DFT-r2SCAN predicts that ZrAgIn (space group P63/mmc) has a zz component of the Zr electric-field-gradient tensor in its principal axis system of -11.2 ×10²¹ V/m², an EFG asymmetry parameter η at the Zr site of 0.00, a magnitude of the Zr quadrupole coupling constant of 47.8 MHz, a maximum zirconium nuclear quadrupole resonance (NQR) frequency of 14.3 MHz, a zz component of the Ag electric-field-gradient tensor in its principal axis system of 4.35 ×10²¹ V/m² and an EFG asymmetry parameter η at the Ag site of 0.00. DFT-r2SCAN gives SrMg3In (space group P21/m) a zz component of the Sr electric-field-gradient tensor in its principal axis system of 3.33 ×10²¹ V/m², an EFG asymmetry parameter η at the Sr site of 0.11, a magnitude of the Sr quadrupole coupling constant of 24.6 MHz, a maximum strontium nuclear quadrupole resonance (NQR) frequency of 4.09 MHz, a zz component of the In electric-field-gradient tensor in its principal axis system of -4.54 ×10²¹ V/m² and an EFG asymmetry parameter η at the In site of 0.79. DFT-r2SCAN predicts that HfZrCSe (space group P-3m1) has a zz component of the Hf electric-field-gradient tensor in its principal axis system of 4.08 ×10²¹ V/m², an EFG asymmetry parameter η at the Hf site of 0.00, a magnitude of the Hf quadrupole coupling constant of 332 MHz, a maximum hafnium nuclear quadrupole resonance (NQR) frequency of 71.2 MHz, a zz component of the Zr electric-field-gradient tensor in its principal axis system of 2.18 ×10²¹ V/m² and an EFG asymmetry parameter η at the Zr site of 0.00. r2SCAN+rVV10 gives C4H4CdN4O6 (space group P21/c) a zz component of the Cd electric-field-gradient tensor in its principal axis system of -8.99 ×10²¹ V/m² and an EFG asymmetry parameter η at the Cd site of 0.15. r2SCAN+rVV10 predicts that BaYbAsBr (space group R3m) has a zz component of the Ba electric-field-gradient tensor in its principal axis system of -0.53 ×10²¹ V/m², an EFG asymmetry parameter η at the Ba site of 0.00, a magnitude of the Ba quadrupole coupling constant of 3.05 MHz, a maximum barium nuclear quadrupole resonance (NQR) frequency of 1.52 MHz, a zz component of the As electric-field-gradient tensor in its principal axis system of 2.74 ×10²¹ V/m² and an EFG asymmetry parameter η at the As site of 0.00. r2SCAN+rVV10 gives La2RhSe (space group R-3m) a zz component of the Se electric-field-gradient tensor in its principal axis system of 1.50 ×10²¹ V/m² and an EFG asymmetry parameter η at the Se site of 0.00. r2SCAN+rVV10 gives Ba3SnS4 (space group Pm-3m) a zz component of the Ba electric-field-gradient tensor in its principal axis system of -0.78 ×10²¹ V/m², an EFG asymmetry parameter η at the Ba site of 0.00, a magnitude of the Ba quadrupole coupling constant of 4.48 MHz, a maximum barium nuclear quadrupole resonance (NQR) frequency of 2.24 MHz and a zz component of the Sn electric-field-gradient tensor in its principal axis system of 0.00 ×10²¹ V/m². DFT-r2SCAN gives Sc2ZnSi2 (space group C2/m) a zz component of the Zn electric-field-gradient tensor in its principal axis system of 2.10 ×10²¹ V/m², an EFG asymmetry parameter η at the Zn site of 0.68, a magnitude of the Zn quadrupole coupling constant of 6.20 MHz and a maximum zinc nuclear quadrupole resonance (NQR) frequency of 1.73 MHz. DFT-r2SCAN gives WCr2Ga (space group P4/mmm) a zz component of the Ga electric-field-gradient tensor in its principal axis system of -3.51 ×10²¹ V/m², an EFG asymmetry parameter η at the Ga site of 0.00, a magnitude of the Ga quadrupole coupling constant of 14.5 MHz and a maximum gallium nuclear quadrupole resonance (NQR) frequency of 7.26 MHz. DFT-r2SCAN gives CuGeP2 (space group I-42d) a zz component of the Cu electric-field-gradient tensor in its principal axis system of 0.49 ×10²¹ V/m², an EFG asymmetry parameter η at the Cu site of 0.00, a magnitude of the Cu quadrupole coupling constant of 2.61 MHz, a maximum copper nuclear quadrupole resonance (NQR) frequency of 1.30 MHz, a zz component of the Ge electric-field-gradient tensor in its principal axis system of 0.20 ×10²¹ V/m² and an EFG asymmetry parameter η at the Ge site of 0.00. r2SCAN+rVV10 predicts that Ba6P2NBr3 (space group C2/m) has a zz component of the P electric-field-gradient tensor in its principal axis system of 1.32 ×10²¹ V/m², an EFG asymmetry parameter η at the P site of 0.02, a zz component of the N electric-field-gradient tensor in its principal axis system of 0.49 ×10²¹ V/m², an EFG asymmetry parameter η at the N site of 0.19, a magnitude of the N quadrupole coupling constant of 0.243 MHz and a maximum nitrogen nuclear quadrupole resonance (NQR) frequency of 0.193 MHz. r2SCAN+rVV10 gives ScTaS4 (space group C2/m) a zz component of the Sc electric-field-gradient tensor in its principal axis system of 1.52 ×10²¹ V/m², an EFG asymmetry parameter η at the Sc site of 0.60, a magnitude of the Sc quadrupole coupling constant of 8.11 MHz, a maximum scandium nuclear quadrupole resonance (NQR) frequency of 1.67 MHz, a zz component of the Ta electric-field-gradient tensor in its principal axis system of -18.2 ×10²¹ V/m² and an EFG asymmetry parameter η at the Ta site of 0.40. DFT-r2SCAN predicts that HfTa4Mo5 (space group P4/mmm) has a zz component of the Hf electric-field-gradient tensor in its principal axis system of -2.24 ×10²¹ V/m², an EFG asymmetry parameter η at the Hf site of 0.00, a magnitude of the Hf quadrupole coupling constant of 183 MHz and a maximum hafnium nuclear quadrupole resonance (NQR) frequency of 39.1 MHz. DFT-r2SCAN gives TmMgIn (space group P-62m) a zz component of the Mg electric-field-gradient tensor in its principal axis system of 0.24 ×10²¹ V/m², an EFG asymmetry parameter η at the Mg site of 0.10, a magnitude of the Mg quadrupole coupling constant of 1.17 MHz and a maximum magnesium nuclear quadrupole resonance (NQR) frequency of 0.350 MHz. DFT-r2SCAN gives ordered ZrGe0.5Si0.5 (space group P21/m) a zz component of the Ge electric-field-gradient tensor in its principal axis system of -6.69 ×10²¹ V/m², an EFG asymmetry parameter η at the Ge site of 0.62, a magnitude of the Ge quadrupole coupling constant of 31.7 MHz, a maximum germanium nuclear quadrupole resonance (NQR) frequency of 5.12 MHz, a zz component of the Si electric-field-gradient tensor in its principal axis system of -2.07 ×10²¹ V/m² and an EFG asymmetry parameter η at the Si site of 0.08. r2SCAN+rVV10 predicts that C6H18Cl2N18NiO4 (space group P3) has a zz component of the Ni electric-field-gradient tensor in its principal axis system of 0.82 ×10²¹ V/m², an EFG asymmetry parameter η at the Ni site of 0.00, a magnitude of the Ni quadrupole coupling constant of 3.23 MHz and a maximum nickel nuclear quadrupole resonance (NQR) frequency of 1.61 MHz.